gaseous In(NH2)(NHtBu)2, name: amidobis(tert-butylamido)indium; G0W0@ωB97X-D3(BJ)//ωB97X-D3(BJ); binding energy of occupied level 1, counted from the highest, with levels of like energy grouped: 8.1 eV
gaseous Hf(NMe2)(OEt), name: (dimethylamido)(ethoxo)hafnium; G0W0@ωB97X-D3(BJ)//ωB97X-D3(BJ) (remark: not checked against measurements); binding energy of occupied level 1, counted from the highest, with levels of like energy grouped: 6.1 eV; binding energy of occupied level 2, counted from the highest, with levels of like energy grouped: 8.7 eV; binding energy of occupied level 3, counted from the highest, with levels of like energy grouped: 10.8 eV; binding energy of occupied level 4, counted from the highest, with levels of like energy grouped: 11.6 eV; binding energy of occupied level 5, counted from the highest, with levels of like energy grouped: 13.3 eV; binding energy of occupied level 6, counted from the highest, with levels of like energy grouped: 13.7 eV
gaseous Mo(C4H6)(CO), name: (butadiene)(carbonyl)molybdenum; G0W0@ωB97X-D3(BJ)//ωB97X-D3(BJ) (remark: not checked against measurements); binding energy of occupied level 1, counted from the highest, with levels of like energy grouped: 6.8 eV; binding energy of occupied level 2, counted from the highest, with levels of like energy grouped: 7.1 eV; binding energy of occupied level 3, counted from the highest, with levels of like energy grouped: 8.4 eV; binding energy of occupied level 4, counted from the highest, with levels of like energy grouped: 9.9 eV; binding energy of occupied level 5, counted from the highest, with levels of like energy grouped: 11.4 eV; binding energy of occupied level 6, counted from the highest, with levels of like energy grouped: 12.9 eV
gaseous Si(O)HMe, name: hydrido(methyl)oxosilicon; G0W0@ωB97X-D3(BJ)//ωB97X-D3(BJ); binding energy of occupied level 1, counted from the highest, with levels of like energy grouped: 10.5 eV; binding energy of occupied level 2, counted from the highest, with levels of like energy grouped: 11.3 eV; binding energy of occupied level 3, counted from the highest, with levels of like energy grouped: 12.4 eV; binding energy of occupied level 4, counted from the highest, with levels of like energy grouped: 13.3 eV; binding energy of occupied level 5, counted from the highest, with levels of like energy grouped: 15.4 eV; binding energy of occupied level 6, counted from the highest, with levels of like energy grouped: 17.0 eV
gaseous Sn(NH2), name: amidotin; G0W0@ωB97X-D3(BJ)//ωB97X-D3(BJ) (remark: not checked against measurements); binding energy of occupied level 1, counted from the highest, with levels of like energy grouped: 6.7 eV; binding energy of occupied level 2, counted from the highest, with levels of like energy grouped: 9.8 eV; binding energy of occupied level 3, counted from the highest, with levels of like energy grouped: 10.2 eV; binding energy of occupied level 4, counted from the highest, with levels of like energy grouped: 10.8 eV; binding energy of occupied level 5, counted from the highest, with levels of like energy grouped: 15.1 eV; binding energy of occupied level 6, counted from the highest, with levels of like energy grouped: 15.5 eV
gaseous BMe(OH), name: hydroxo(methyl)boron; G0W0@ωB97X-D3(BJ)//ωB97X-D3(BJ) (remark: not checked against measurements); binding energy of occupied level 1, counted from the highest, with levels of like energy grouped: 7.9 eV; binding energy of occupied level 2, counted from the highest, with levels of like energy grouped: 13.2 eV; binding energy of occupied level 3, counted from the highest, with levels of like energy grouped: 13.5 eV; binding energy of occupied level 4, counted from the highest, with levels of like energy grouped: 13.6 eV; binding energy of occupied level 5, counted from the highest, with levels of like energy grouped: 14.3 eV; binding energy of occupied level 6, counted from the highest, with levels of like energy grouped: 14.6 eV
gaseous Mo(MeCp)(CO), name: carbonyl(methylcyclopentadienyl)molybdenum; G0W0@ωB97X-D3(BJ)//ωB97X-D3(BJ) (remark: not checked against measurements; a ground state's spin is unsure); binding energy of occupied level 1, counted from the highest, with levels of like energy grouped: 6.5 eV; binding energy of occupied level 2, counted from the highest, with levels of like energy grouped: 6.6 eV; binding energy of occupied level 3, counted from the highest, with levels of like energy grouped: 6.9 eV; binding energy of occupied level 4, counted from the highest, with levels of like energy grouped: 7.1 eV; binding energy of occupied level 5, counted from the highest, with levels of like energy grouped: 9.2 eV; binding energy of occupied level 6, counted from the highest, with levels of like energy grouped: 9.6 eV
gaseous SnCl2(OH)2, name: dichlorodihydroxotin; G0W0@ωB97X-D3(BJ)//ωB97X-D3(BJ); binding energy of occupied level 1, counted from the highest, with levels of like energy grouped: 12.4 eV
gaseous BOF2, name: difluorooxoboron; G0W0@ωB97X-D3(BJ)//ωB97X-D3(BJ) (remark: not checked against measurements); binding energy of occupied level 1, counted from the highest, with levels of like energy grouped: 14.1 eV; binding energy of occupied level 2, counted from the highest, with levels of like energy grouped: 14.9 eV; binding energy of occupied level 3, counted from the highest, with levels of like energy grouped: 15.8 eV; binding energy of occupied level 4, counted from the highest, with levels of like energy grouped: 15.8 eV; binding energy of occupied level 5, counted from the highest, with levels of like energy grouped: 16.4 eV; binding energy of occupied level 6, counted from the highest, with levels of like energy grouped: 16.6 eV
gaseous TiCl4, name: titanium tetrachloride; G0W0@ωB97X-D3(BJ)//ωB97X-D3(BJ) (remark: not checked against measurements); binding energy of occupied level 1, counted from the highest, with levels of like energy grouped: 12.0 eV; binding energy of occupied level 2, counted from the highest, with levels of like energy grouped: 13.0 eV; binding energy of occupied level 3, counted from the highest, with levels of like energy grouped: 13.3 eV; binding energy of occupied level 4, counted from the highest, with levels of like energy grouped: 13.7 eV; binding energy of occupied level 5, counted from the highest, with levels of like energy grouped: 14.1 eV; binding energy of occupied level 6, counted from the highest, with levels of like energy grouped: 25.1 eV
gaseous Hf(NEtMe)2, name: bis(ethylmethylamido)hafnium; G0W0@ωB97X-D3(BJ)//ωB97X-D3(BJ) (remark: not checked against measurements); binding energy of occupied level 1, counted from the highest, with levels of like energy grouped: 6.0 eV; binding energy of occupied level 2, counted from the highest, with levels of like energy grouped: 8.3 eV; binding energy of occupied level 3, counted from the highest, with levels of like energy grouped: 8.7 eV; binding energy of occupied level 4, counted from the highest, with levels of like energy grouped: 10.9 eV; binding energy of occupied level 5, counted from the highest, with levels of like energy grouped: 11.4 eV; binding energy of occupied level 6, counted from the highest, with levels of like energy grouped: 12.3 eV
gaseous Te2, name: ditellurium; G0W0@ωB97X-D3(BJ)//ωB97X-D3(BJ) (remark: not checked against measurements); binding energy of occupied level 1, counted from the highest, with levels of like energy grouped: 8.1 eV; binding energy of occupied level 2, counted from the highest, with levels of like energy grouped: 9.1 eV; binding energy of occupied level 3, counted from the highest, with levels of like energy grouped: 10.4 eV; binding energy of occupied level 4, counted from the highest, with levels of like energy grouped: 10.5 eV; binding energy of occupied level 5, counted from the highest, with levels of like energy grouped: 11.0 eV; binding energy of occupied level 6, counted from the highest, with levels of like energy grouped: 16.4 eV
gaseous MgCl(OEt), name: chloro(ethoxo)magnesium; G0W0@ωB97X-D3(BJ)//ωB97X-D3(BJ); binding energy of occupied level 1, counted from the highest, with levels of like energy grouped: 10.1 eV
gaseous SiFBr3, name: tribromofluorosilane; G0W0@ωB97X-D3(BJ)//ωB97X-D3(BJ); binding energy of occupied level 1, counted from the highest, with levels of like energy grouped: 11.1 eV; binding energy of occupied level 2, counted from the highest, with levels of like energy grouped: 11.4 eV; binding energy of occupied level 3, counted from the highest, with levels of like energy grouped: 12.0 eV; binding energy of occupied level 4, counted from the highest, with levels of like energy grouped: 12.4 eV; binding energy of occupied level 5, counted from the highest, with levels of like energy grouped: 13.7 eV; binding energy of occupied level 6, counted from the highest, with levels of like energy grouped: 16.2 eV
gaseous Mo(EtCp)(CO), name: carbonyl(ethylcyclopentadienyl)molybdenum; G0W0@ωB97X-D3(BJ)//ωB97X-D3(BJ) (remark: not checked against measurements); binding energy of occupied level 1, counted from the highest, with levels of like energy grouped: 6.5 eV; binding energy of occupied level 2, counted from the highest, with levels of like energy grouped: 6.6 eV; binding energy of occupied level 3, counted from the highest, with levels of like energy grouped: 6.9 eV; binding energy of occupied level 4, counted from the highest, with levels of like energy grouped: 7.1 eV; binding energy of occupied level 5, counted from the highest, with levels of like energy grouped: 9.2 eV; binding energy of occupied level 6, counted from the highest, with levels of like energy grouped: 9.5 eV
gaseous MoFCl2, name: dichlorofluoromolybdenum; G0W0@ωB97X-D3(BJ)//ωB97X-D3(BJ) (remark: not checked against measurements); binding energy of occupied level 1, counted from the highest, with levels of like energy grouped: 9.5 eV; binding energy of occupied level 2, counted from the highest, with levels of like energy grouped: 9.6 eV; binding energy of occupied level 3, counted from the highest, with levels of like energy grouped: 10.0 eV; binding energy of occupied level 4, counted from the highest, with levels of like energy grouped: 12.3 eV; binding energy of occupied level 5, counted from the highest, with levels of like energy grouped: 12.6 eV; binding energy of occupied level 6, counted from the highest, with levels of like energy grouped: 12.8 eV
gaseous In(dmae), name: (2-dimethylaminoethoxo)indium; G0W0@ωB97X-D3(BJ)//ωB97X-D3(BJ); binding energy of occupied level 1, counted from the highest, with levels of like energy grouped: 7.9 eV
gaseous ICN, name: cyanogen iodide; G0W0@ωB97X-D3(BJ)//ωB97X-D3(BJ); binding energy of occupied level 1, counted from the highest, with levels of like energy grouped: 11.1 eV; binding energy of occupied level 2, counted from the highest, with levels of like energy grouped: 13.5 eV; binding energy of occupied level 3, counted from the highest, with levels of like energy grouped: 13.8 eV; binding energy of occupied level 4, counted from the highest, with levels of like energy grouped: 16.9 eV
gaseous MoH2Cl2, name: dichlorodihydridomolybdenum; G0W0@ωB97X-D3(BJ)//ωB97X-D3(BJ) (remark: not checked against measurements); binding energy of occupied level 1, counted from the highest, with levels of like energy grouped: 9.2 eV; binding energy of occupied level 2, counted from the highest, with levels of like energy grouped: 9.7 eV; binding energy of occupied level 3, counted from the highest, with levels of like energy grouped: 12.1 eV; binding energy of occupied level 4, counted from the highest, with levels of like energy grouped: 12.2 eV; binding energy of occupied level 5, counted from the highest, with levels of like energy grouped: 12.3 eV; binding energy of occupied level 6, counted from the highest, with levels of like energy grouped: 12.4 eV
gaseous PtCl2(CO), name: carbonyldichloroplatinum; G0W0@ωB97X-D3(BJ)//ωB97X-D3(BJ) (remark: not checked against measurements); binding energy of occupied level 1, counted from the highest, with levels of like energy grouped: 10.0 eV; binding energy of occupied level 2, counted from the highest, with levels of like energy grouped: 10.5 eV; binding energy of occupied level 3, counted from the highest, with levels of like energy grouped: 11.3 eV; binding energy of occupied level 4, counted from the highest, with levels of like energy grouped: 11.8 eV; binding energy of occupied level 5, counted from the highest, with levels of like energy grouped: 12.1 eV; binding energy of occupied level 6, counted from the highest, with levels of like energy grouped: 12.7 eV
gaseous ZnEt(NEtMe), name: ethyl(ethylmethylamido)zinc; G0W0@ωB97X-D3(BJ)//ωB97X-D3(BJ); binding energy of occupied level 1, counted from the highest, with levels of like energy grouped: 7.7 eV
gaseous AlCl(OEt), name: chloro(ethoxo)aluminium; G0W0@ωB97X-D3(BJ)//ωB97X-D3(BJ) (remark: not checked against measurements); binding energy of occupied level 1, counted from the highest, with levels of like energy grouped: 8.9 eV; binding energy of occupied level 2, counted from the highest, with levels of like energy grouped: 11.0 eV; binding energy of occupied level 3, counted from the highest, with levels of like energy grouped: 11.2 eV; binding energy of occupied level 4, counted from the highest, with levels of like energy grouped: 12.1 eV; binding energy of occupied level 5, counted from the highest, with levels of like energy grouped: 13.6 eV; binding energy of occupied level 6, counted from the highest, with levels of like energy grouped: 14.1 eV
gaseous YCl3(C2H4), name: trichloro(ethylene)yttrium; G0W0@ωB97X-D3(BJ)//ωB97X-D3(BJ) (remark: not checked against measurements); binding energy of occupied level 1, counted from the highest, with levels of like energy grouped: 11.4 eV; binding energy of occupied level 2, counted from the highest, with levels of like energy grouped: 11.6 eV; binding energy of occupied level 3, counted from the highest, with levels of like energy grouped: 12.2 eV; binding energy of occupied level 4, counted from the highest, with levels of like energy grouped: 12.5 eV; binding energy of occupied level 5, counted from the highest, with levels of like energy grouped: 13.0 eV; binding energy of occupied level 6, counted from the highest, with levels of like energy grouped: 14.9 eV
gaseous C2HCl3, name: trichloroethylene; G0W0@ωB97X-D3(BJ)//ωB97X-D3(BJ); binding energy of occupied level 1, counted from the highest, with levels of like energy grouped: 9.7 eV; binding energy of occupied level 2, counted from the highest, with levels of like energy grouped: 11.8 eV; binding energy of occupied level 3, counted from the highest, with levels of like energy grouped: 12.4 eV; binding energy of occupied level 4, counted from the highest, with levels of like energy grouped: 12.8 eV; binding energy of occupied level 5, counted from the highest, with levels of like energy grouped: 13.0 eV; binding energy of occupied level 6, counted from the highest, with levels of like energy grouped: 14.7 eV
gaseous Ge(O)H, name: hydridooxogermanium; G0W0@ωB97X-D3(BJ)//ωB97X-D3(BJ) (remark: not checked against measurements); binding energy of occupied level 1, counted from the highest, with levels of like energy grouped: 9.9 eV; binding energy of occupied level 2, counted from the highest, with levels of like energy grouped: 10.8 eV; binding energy of occupied level 3, counted from the highest, with levels of like energy grouped: 11.3 eV; binding energy of occupied level 4, counted from the highest, with levels of like energy grouped: 11.8 eV; binding energy of occupied level 5, counted from the highest, with levels of like energy grouped: 12.3 eV; binding energy of occupied level 6, counted from the highest, with levels of like energy grouped: 13.4 eV
gaseous Pt(CO)2(SMe2), name: dicarbonyl(dimethyl sulfide)platinum; G0W0@ωB97X-D3(BJ)//ωB97X-D3(BJ) (remark: not checked against measurements); binding energy of occupied level 1, counted from the highest, with levels of like energy grouped: 8.1 eV; binding energy of occupied level 2, counted from the highest, with levels of like energy grouped: 8.4 eV; binding energy of occupied level 3, counted from the highest, with levels of like energy grouped: 8.8 eV; binding energy of occupied level 4, counted from the highest, with levels of like energy grouped: 9.0 eV; binding energy of occupied level 5, counted from the highest, with levels of like energy grouped: 9.7 eV; binding energy of occupied level 6, counted from the highest, with levels of like energy grouped: 10.9 eV
gaseous PdBr, name: palladium monobromide; G0W0@ωB97X-D3(BJ)//ωB97X-D3(BJ) (remark: not checked against measurements); binding energy of occupied level 1, counted from the highest, with levels of like energy grouped: 9.3 eV; binding energy of occupied level 2, counted from the highest, with levels of like energy grouped: 9.8 eV; binding energy of occupied level 3, counted from the highest, with levels of like energy grouped: 10.4 eV; binding energy of occupied level 4, counted from the highest, with levels of like energy grouped: 11.0 eV; binding energy of occupied level 5, counted from the highest, with levels of like energy grouped: 11.2 eV; binding energy of occupied level 6, counted from the highest, with levels of like energy grouped: 11.5 eV